P2 S6 Tl1 Y1 in P2_1, no. 4 / r2SCAN shifted to the HSE06 gap / b-axis refractive index at 589 nm 2.52 / index of refraction at 38° to the a-axis for a wavelength of 589 nm 2.56 / refractive index at 589 nm at 41° to the c axis 2.61